Computed values

r2SCAN meta-GGA predicts that an In atom (bonded to 6 O at 2.06 to 2.29 Å) in In2O3 in the amorphous phase (melt-quench model no. 6, without defects) (remark: such values missed their lab check, which had only other elements; a learned potential made the glass) has a quadrupole coupling C_Q of ¹¹⁵In of 155 MHz and a field-gradient asymmetry η of 0.81.
HISS predicts that Ga-site Li paired with Ga-site Ge in wurtzite gallium nitride [P63mc, hexagonal] (net magnetization 2 μB (q = +1), 1 μB (q = 0)) (remark: such values missed their lab check) has an emission width at 0 K (electron capture at charge +1) of 0.49 eV.
r2SCAN+rVV10 gives the band of the Ga-O stretch of O bonded to Al, Ga and In (mixed with the Al-O stretch of O bonded to Al, Ga and In; skeletal bend at In bonded to five O; one mode per cell) at the reacting site before the step O-H* + O-AlMe2* → (O)2AlMe* + CH4 (earlier: AlMe3 monomer binds at O-H and loses Me as CH4) on amorphous InGaZnO4 with 6.9 OH per nm² (1.2 nm² cell) (remark: such values missed their lab check in r2SCAN+rVV10; one small patch, and a learned potential made the glass; noisy force constants) a harmonic wavenumber of 779 cm-1 and a harmonic wavenumber with D in place of H of 786 cm-1.
G0W0@ωB97X-D3(BJ)//ωB97X-D3(BJ) gives gaseous GaHEt (name: ethylhydridogallium) (remark: not checked against measurements) a binding energy of occupied level 1 (counted from the highest, with levels of like energy grouped) of 7.4 eV, a binding energy of occupied level 2 (counted from the highest, with levels of like energy grouped) of 9.7 eV, a binding energy of occupied level 3 (counted from the highest, with levels of like energy grouped) of 10.3 eV, a binding energy of occupied level 4 (counted from the highest, with levels of like energy grouped) of 12.7 eV, a binding energy of occupied level 5 (counted from the highest, with levels of like energy grouped) of 13.0 eV and a binding energy of occupied level 6 (counted from the highest, with levels of like energy grouped) of 13.6 eV.
DFT-LDA predicts that ZrO2 with the monoclinic P21/c structure, C incorporated on 3.12% of anion sites, O-site vacancies (3.12%) providing charge compensation (fully relaxed Zr32C2O60 supercell) (remark: not checked against measurements) has an energy relative to the polar Pca21 phase of -28.1 meV per formula unit.
RPBE//r2SCAN+rVV10 predicts that the reaction Hf(C2H5)* + 3 F* → Hf vacancy + HfF3(C2H5)(g) at a top Hf atom (originally bonded to 6 F) on glassy HfOF2 (lateral cell area of 1.39 nm²) (remark: not checked against measurements; a state may be metastable; one site of one small amorphous model) has a desorption energy of the etch product of 0.54 eV.
HSE06 hybrid DFT gives interstitial O paired with Y-site Al in cubic yttria (minimum-energy configuration at every charge state) (remark: not checked against measurements) a lowest principal value of the elastic dipole (positive if it expands the crystal) (charge +2, Fermi level at the valence band top) of -8.9 eV, a middle principal value of the elastic dipole (positive if it expands the crystal) (charge +2, Fermi level at the valence band top) of -4.6 eV and a highest principal value of the elastic dipole (positive if it expands the crystal) (charge +2, Fermi level at the valence band top) of 4.6 eV.
r2SCAN+rVV10 predicts that wurtzite ZnO with hafnium substituted on 2.08% of cation sites and a compensating cation-vacancy concentration of 2.08% of cation sites (cell relaxed to zero stress, single Zn46HfO48 SQS, lowest-energy polarization inversion path found with no imposed uniformity, 48 f.u.) (remark: not checked against measurements) has a switching barrier of 56.3 meV per formula unit.
r2SCAN meta-GGA predicts that an In atom (bonded to 5 O; to 6 O without the defect; 3.15 Å from the defect) at interstitial H (charge +1; as a hydroxyl; nearest metals Ga at 2.4 Å, Ga at 2.4 Å, Zn at 2.4 Å, Ga at 2.8 Å and Zn at 3.1 Å) in amorphous 1:4:1 indium-gallium-zinc oxide (remark: such values missed their lab check, which had only other elements; a learned potential made the glass) has a quadrupole coupling C_Q of ¹¹⁵In of 205 MHz and a field-gradient asymmetry η of 0.58.
RPBE ΔSCF on r2SCAN+rVV10 geometries predicts that a surface Mo atom (bonded to 10 Mo, and to B of the adsorbate; level with the adsorbate-free surface's top heavy atom) beside the adsorbed product of the step B2H6 → H* + B2H5* (B2H6 dissociates at its B-H bond) on pristine Mo(110) (adsorbate coverage of 0.89 per nm²) (remark: its lab check passed, but had no case like this; the product may have lower forms) has a core-level Mo 3d5/2 binding energy (from the Fermi level, calibrated to one measured line) of 227.65 eV and a core-level Mo 3d5/2 binding-energy shift (relative to the substrate's own line) of -0.24 eV.
DFT (PBEsol) gives the band of the B-O stretch of O bonded to B and Si (mixed with the symmetric B-O stretch of OH bonded to B; one mode per cell) at the reacting site before the step B-O-H* + Hf(NMe2)4 → B-O-Hf(NMe2)3* + HNMe2 (earlier: BCl3 binds at O-H and loses Cl as HCl, then H2O replaces the grafted group's Cl with OH, releasing HCl (twice)) on hydroxylated (101) face of α-cristobalite SiO2 with 4.9 OH nm⁻² present as single silanols (lateral cell size 1.6 nm²) (remark: such values missed their lab check in r2SCAN+rVV10) a harmonic wavenumber of 1416 cm-1.
RPBE//rev-vdW-DF2 predicts that hydrogen loss from adsorbed CH3CHC (CH3CHC* → CH2CHC* + H*) on the Si/Ti-terminated C54-TiSi2(131) slab with bulk axes a < b < c has an activation barrier from the adsorbed reactant of 0.52 eV.
G0W0@ωB97X-D3(BJ)//ωB97X-D3(BJ) predicts that gaseous SiMe2Ph (name: dimethyl(phenyl)silicon) (remark: not checked against measurements) has a binding energy of occupied level 7 (counted from the highest, with levels of like energy grouped) of 12.6 eV, a binding energy of occupied level 8 (counted from the highest, with levels of like energy grouped) of 13.0 eV, a binding energy of occupied level 9 (counted from the highest, with levels of like energy grouped) of 13.9 eV, a binding energy of occupied level 10 (counted from the highest, with levels of like energy grouped) of 14.4 eV, a binding energy of occupied level 11 (counted from the highest, with levels of like energy grouped) of 14.4 eV and a binding energy of occupied level 12 (counted from the highest, with levels of like energy grouped) of 14.9 eV.
r2SCAN meta-GGA predicts that Al3Ni2 [P-3m1, trigonal] has a bulk modulus of 145 GPa.
optB86b-vdW on r2SCAN geometries gives Si-site Fe in zirconium disilicide (ZrSi2) [Cmcm, orthorhombic] (most stable of the symmetry-inequivalent sites, chemical-potential limits from the pure elements or the onset of spontaneous vacancies, other compounds neglected) (remark: not checked against measurements) a solution energy (Zr-rich, Fe from bulk Fe) of 0.09 eV and a solution energy (Si-rich, Fe from bulk Fe) of 1.10 eV.
HSE06 hybrid DFT gives a vacant B site in hexagonal boron nitride (at the measured lattice, charge 0, spin 1/2, about C2v symmetry, nucleus: B with 3 N at 1.41 to 1.46 Å, 2.96 Å from the atom with the most spin, mean of 2 alike) (remark: may be spin-contaminated) a quadrupole coupling eQVzz/h of ¹¹B of 3.47 MHz, a field-gradient asymmetry η of 0.21, a net spin on the atom (in its Voronoi cell) of -0.006 electrons, a net s spin on the atom (in its PAW sphere) of 0.001 electrons and a net p spin on the atom (in its PAW sphere) of 0.002 electrons.
DLPNO-CCSD(T)/CBS//B3LYP-D4 plus ωB97M-V/SMD solvation predicts that the acidic hydrolysis of Si(OH)3-OH at the Si-O bond by H3O⁺ in aqueous solution (1 additional explicit water molecule(s), etchant 1 mol/L, associative pathway) (remark: this method missed its lab check; with so few waters the barrier may be far off) has a Gibbs energy barrier at 25 °C (largest rise from the reactants or any minimum reached first) of 58.6 kJ/mol and a log10 of the Eyring rate per bond in s⁻¹ (25 °C, 1 mol/L of etchant) of 2.5.
HSE06 hybrid DFT gives a vacant O site paired with Ga-site Be in monoclinic gallium(III) oxide (charge 0, spin 1/2, on the Ga site with 4 O at a mean 1.84 Å and the O site with 3 Ga at a mean 1.91 Å, about Cs symmetry, nucleus: O with 3 Ga at 1.83 to 1.93 Å, 1.93 Å from the atom with the most spin, mean of 2 alike) (remark: this charge is never the stable one) an isotropic ¹⁷O hyperfine coupling a of -57.7 MHz, an axial ¹⁷O hyperfine coupling b (A∥ = a + 2b) of -3.36 MHz, a quadrupole coupling eQVzz/h of ¹⁷O of 6.85 MHz, a field-gradient asymmetry η of 0.15, a net spin on the atom (in its Voronoi cell) of 0.033 electrons and a net s spin on the atom (in its PAW sphere) of 0.006 electrons.
rev-vdW-DF2//r2SCAN+rVV10 predicts that the etch step (*Ge)GeF3 + *Ge-F → *Ge + *Ge + GeF4(g) (GeF4 leaving, with a neighbour's F; once the site has reacted with 2 F2) on F-terminated Ge(110) (one F per surface Ge atom) (periodic slab with a lateral area of 1.36 nm²) (remark: not checked against measurements; may include the relief of strain in an etched pit; other bonds change too) has a reaction energy (to the adsorbed products, before desorption) of 0.55 eV.
r2SCAN ΔSCF predicts that an O atom (neighbours Ga at 1.81 Å (which has 4 O), In at 2.10 Å (6 O), In at 2.27 Å (5 O); 3.37 Å from the defect) at an O vacancy (charge 0; the missing O was bonded to 4 In; nearest metals In at 1.8 Å, In at 1.9 Å, In at 1.9 Å, In at 3.6 Å and In at 3.7 Å) in amorphous 5:1:3 indium-gallium-zinc oxide (remark: not checked against measurements; a learned potential made the glass) has a core-level O 1s binding-energy shift (relative to its element's mean in the defect-free film) of -0.41 eV.
DD-r2SCAN gives N on O's site in cubic Sc2O3 [Ia-3] (net spin 1 μB at charge +4 and 2 μB at charge +3, in a metastable form at charge +4) (remark: may be a broken-symmetry spin state; one charge is never the lowest (negative U); an unsure charge correction; such values missed their lab check) a relaxation energy (charge +4, from the geometry of charge +3) of 0.91 eV, a Huang Rhys factor (charge +4, from the geometry of charge +3) of 19, an effective phonon energy (charge +4, along the +4/+3 configuration coordinate) of 41 meV, a relaxation energy (charge +3, from the geometry of charge +4) of 1.51 eV, a Huang Rhys factor (charge +3, from the geometry of charge +4) of 28 and an effective phonon energy (charge +3, along the +4/+3 configuration coordinate) of 50 meV.
ωB97M-V/SMD//B3LYP-D4 predicts that aqueous Si-O bond breaking by two HF etchant molecules in the Si(CH3)2(OH)-OSi(OH)3 cluster model of low-k carbon-doped oxide (extra explicit H2O: 3, etchant: 1 mol/L, preassociated, mechanism: associative) (remark: this method missed its lab check) has an electronic energy of the reactant complex relative to the separated reactants of -60.3 kJ/mol, an electronic energy of the first transition state relative to the separated reactants (Si-F forms) of 0.7 kJ/mol, an electronic energy of the intermediate relative to the separated reactants (adduct) of -30.1 kJ/mol, an electronic energy of the second transition state relative to the separated reactants (Si-O breaks and 2 H transfers) of -3.0 kJ/mol and an electronic energy of the product complex relative to the separated reactants of -55.8 kJ/mol.
B2GP-PLYP-D3(BJ)//ωB97X-D3(BJ) predicts that gaseous TaCl2(OH) (name: dichloro(hydroxo)tantalum) (remark: not checked against measurements) has an anion vertical detachment energy (the anion is rearranged) of 1.42 eV.
r2SCAN meta-GGA predicts that a Ga atom (bonded to 4 O; 3.65 Å from the defect) at an O vacancy holding one H (charge -1; as H on metal; the missing O was bonded to 1 In and 2 Ga; nearest metals Ga at 1.6 Å, Ga at 2.0 Å, In at 2.2 Å, Ga at 3.3 Å and Ga at 3.3 Å) in amorphous In-Ga oxide (In:Ga = 1:5) (remark: not checked against measurements; a learned potential made the glass; metals trap two of the electrons, and in HSE06 such forms are almost never as stable as charge +1; without the cell's charged background, about 0.2 eV higher per unit of positive charge; with the core hole its sign may differ) has an initial-state Ga 1s binding-energy shift (relative to its element's mean in the defect-free film) of -0.03 eV and an initial-state Ga 1s binding-energy shift (relative to the same atom without the defect) of -0.01 eV.
DD-PBE0 predicts that H_O (one H on an O site) in amorphous In-Ga-Sn oxide with In:Ga:Sn = 1:1:1 (remark: a learned potential made the glass; not checked against measurements; leaves out levels buried in the valence band; some of its traps are shallow in r2SCAN, and may ionise in a larger cell) has a standard deviation over sites of the filled Kohn-Sham defect level (charge -1) of 0.68 eV.
RPBE ΔSCF on r2SCAN+rVV10 geometries predicts that a Br atom (bonded to Si, and to Rh of the surface; one of 3 alike) of intact adsorbed SiBr4 on pristine Rh(111) (adsorbate coverage of 1.01 per nm²) (remark: not checked against measurements; at best metastable, as a reacted form is lower) has a core-level Br 3d5/2 binding-energy shift (relative to Br bonded to Si in gaseous SiBr4, after adding the adsorbate-free surface's work function) of -1.25 eV.
rev-vdW-DF2 gives an ordered monolayer of the carboxylic acid C7H5F9O2 (R-COOH → RCOO* + ½ H2, R = 1H,1H,2H,2H-perfluorohexyl) on pristine Ni(111) (areal density 2.75 nm⁻², 1-molecule supercell) (remark: this kind of calculation missed its lab check) a monolayer thickness (from the uncoated surface's top atom to the molecules', not counting H) of 9.2 Å.
transition-state theory on r2SCAN+rVV10 gives an Al adatom on bare InAs(110) (remark: this method missed its lab check on barriers; a lower site may have been missed; the adatom is metastable, as it's lower once it enters or rearranges the surface) a rate per path of hopping in the second easiest direction (25 °C) of 19 s⁻¹, a rate per path of hopping in the second easiest direction (100 °C) of 3900 s⁻¹, a rate per path of hopping in the second easiest direction (250 °C) of 1.7e+06 s⁻¹ and a rate per path of hopping in the second easiest direction (400 °C) of 4.8e+07 s⁻¹.
transition-state theory on r2SCAN+rVV10 predicts that a single H atom adsorbed on monolayer 1T-SnS2 (remark: this method missed its lab check on barriers; may depend on the cell and k-mesh) has a rate per path of hopping in the easiest direction (25 °C) of 2.7e+07 s⁻¹, a rate per path of hopping in the easiest direction (100 °C) of 3.4e+08 s⁻¹, a rate per path of hopping in the easiest direction (250 °C) of 6.3e+09 s⁻¹ and a rate per path of hopping in the easiest direction (400 °C) of 3.3e+10 s⁻¹.
r2SCAN on HSE06 geometries gives N-site O paired with N-site C in wurtzite aluminum nitride (charge +1, spin 1/2, about C1 symmetry, nucleus: Al with 3 N at 1.86 to 1.89 Å and 1 C at 2.04 Å, 2.04 Å from the atom with the most spin) (remark: the isotropic part lacks core polarization) an isotropic ²⁷Al hyperfine coupling a of 49.4 MHz and an axial ²⁷Al hyperfine coupling b (A∥ = a + 2b) of 17.6 MHz.
DFT (PBEsol) gives the (10-15)[1-210] symmetric tilt grain boundary in hcp Ru (pulled along its normal at 0 K with the lateral lattice held, 60-site bicrystal 2.7 Å across at its narrowest with boundaries 12 Å apart) (remark: not checked against measurements) a change in the ideal tensile strength from the perfect crystal's (that being pulled the same way in its smallest cell) of -32.7 %.
r2SCAN on r2SCAN+rVV10 geometries gives a slab model of the antipolar orthorhombic Pbca ZrO2 (001) surface (free-standing, 6 cation layers) (indexing cell: 10.1 × 5.3 × 5.1 Å, surfaces: bare, defects per 53 Å² cell: 1 Sr_Zr and 1 V_O, dopant position: second cation layer) (remark: not checked against measurements; includes a lasting rearrangement of the host) a solution energy (taking up rock-salt SrO and giving off monoclinic ZrO2) of -0.382 eV per Sr and a change on doping in the vacuum-level step (face near the dopants minus far face) of 1.96 eV.